| crystal | theory | remark | result |
|---|---|---|---|
| gas-phase dissociative electron attachment e⁻ + Nb(O)Me → NbO + CH3⁻ | B2GP-PLYP-D3(BJ)//ωB97X-D3(BJ) | not checked against measurements | 0 K thermochemical limit for the reaction 2.61 eV |
| gaseous Cd(NEt2)2 | PBE0-D3(BJ) | - | electric dipole moment 0.31 D; HOMO energy, E_HOMO -5.34 eV; calculated ΔE_HOMO-LUMO 5.02 eV; zero-point vibrational correction 721.2 kJ/mol; entropy at 298 K and standard pressure 540 J/(mol K); harmonic frequency of the strongest IR band 2917 cm^-1 |